Calculated properties

1. magnesium metagermanate ilmenite: DFT-PBE (remark: doubtful) hole eff. mass (directional harmonic avg.) 2.077 mₑ
2. Ga<sub>2</sub>AlP<sub>2</sub>As (P3m1, No. 156): WC hole eff. mass (directional harmonic avg.) 0.202 mₑ
3. anatase HfO2 (I41/amd), +1% biaxial strain in the (001) plane, other dimensions held: DFT (r2SCAN) (remark: doubtful) hole eff. mass (directional harmonic avg.) 1.768 mₑ
4. ordered W<sub>0.25</sub>Mo<sub>0.75</sub>O<sub>3</sub> (Pm, No. 6): rVV10 hole eff. mass (directional harmonic avg.) 1.795 mₑ, Voigt–Reuss–Hill shear modulus 45.96 GPa, Hill Young's modulus E<sub>H</sub> 110.1 GPa
5. ordered WS<sub>0.25</sub>Se<sub>1.75</sub> (P3m1, No. 156), ε_[11-20] = -1%, uniaxial: PBE+D3(BJ) hole eff. mass (directional harmonic avg.) 1.007 mₑ, strain energy 1.299 meV/atom, axial stress under uniaxial loading (tensile positive) -2.078 GPa
6. ordered Ga<sub>0.5</sub>Al<sub>0.5</sub>P (P3m1, No. 156): DFT-PBEsol hole eff. mass (directional harmonic avg.) 0.337 mₑ
7. MgHf<sub>2</sub>O<sub>5</sub> (Cmcm, No. 63): LDA+U (remark: doubtful) hole eff. mass (directional harmonic avg.) 1.017 mₑ
8. alpha-quartz germanium dioxide (P3<sub>2</sub>21, No. 154), +2% isotropic strain within the (10-10) plane: mBJ (remark: doubtful) hole eff. mass (directional harmonic avg.) 7.274 mₑ
9. ordered Ge<sub>0.3</sub>Si<sub>0.7</sub> (Imm2, No. 44), +1.5% isotropic strain within the (001) plane: rVV10 hole eff. mass (directional harmonic avg.) 0.166 mₑ
10. HfSnS4 (P-3m1), at 1 GPa: DFT-PBEsol hole eff. mass (directional harmonic avg.) 0.595 mₑ
11. YSc<sub>4</sub>GaN<sub>6</sub> (C2, No. 5): DFT (r2SCAN) hole eff. mass (directional harmonic avg.) 0.414 mₑ
12. BaSrTi<sub>2</sub>O<sub>6</sub> (BST50) (P4/mmm, No. 123), -0.75% isotropic strain within the (100) plane: DFT-PBEsol (remark: doubtful) hole eff. mass (directional harmonic avg.) 1.143 mₑ
13. Sc<sub>2</sub>TaNbO<sub>8</sub> (P2, No. 3), shear strain of +4.5% between the [010] and [100] directions: DFT (LDA) (remark: doubtful) hole eff. mass (directional harmonic avg.) 2.774 mₑ
14. AuAsSSe (R3m, No. 160), under 3 GPa: PBEsol+D3 hole eff. mass (directional harmonic avg.) 0.522 mₑ
15. BeCd3S2Se2 (P3m1), +1% biaxial strain in the (11-20) plane: GLLB-SC hole eff. mass (directional harmonic avg.) 0.461 mₑ
16. BAl<sub>3</sub>N<sub>4</sub> (P3m1, No. 156): DFT (LDA) hole eff. mass (directional harmonic avg.) 0.766 mₑ